1. CdNiSn₂N₄ (space group P222₁, No. 17), m/n superlattice, m = 2, n = 2: PBEsol+DMFT largest local d moment surviving at long times in the paramagnet 1.897 μ_B, highest instantaneous on-site magnetic moment of the d electrons 1.939 μ_B
2. SmSc2Pd3 (space group P4/mmm): PBEsol+DMFT largest local d moment surviving at long times in the paramagnet 0.000 μ_B, highest instantaneous on-site magnetic moment of the d electrons 0.751 μ_B, mass enhancement factor 1.005
3. CoNi₃Se₂S₂ (space group Cmm2, No. 35), m/n superlattice, m = 1, n = 1: PBEsol+DMFT largest local d moment surviving at long times in the paramagnet 0.435 μ_B, highest instantaneous on-site magnetic moment of the d electrons 1.548 μ_B, mass enhancement factor 1.441
4. Mg4CoCu3 (space group P4/mmm): PBEsol+DMFT largest local d moment surviving at long times in the paramagnet 0.625 μ_B, highest instantaneous on-site magnetic moment of the d electrons 1.381 μ_B, mass enhancement factor 1.667
5. Co₂PtNi₃ (space group P3m1, No. 156): PBEsol+DMFT largest local d moment surviving at long times in the paramagnet 1.220 μ_B, highest instantaneous on-site magnetic moment of the d electrons 1.752 μ_B, mass enhancement factor 2.819
6. LaZrCo₂Ge₂ (space group P-3m1, No. 164): PBEsol+DMFT largest local d moment surviving at long times in the paramagnet 0.226 μ_B, highest instantaneous on-site magnetic moment of the d electrons 1.448 μ_B, mass enhancement factor 1.314
7. TiNi₂Pt₂ (space group P2/m, No. 10), m/n superlattice, m = 1, n = 1: PBEsol+DMFT largest local d moment surviving at long times in the paramagnet 0.373 μ_B, highest instantaneous on-site magnetic moment of the d electrons 1.632 μ_B, mass enhancement factor 1.654
8. HfTiBr₃Cl₃ (space group P31m, No. 157), m/n superlattice, m = 1, n = 1: PBEsol+DMFT largest local d moment surviving at long times in the paramagnet 1.530 μ_B, highest instantaneous on-site magnetic moment of the d electrons 1.871 μ_B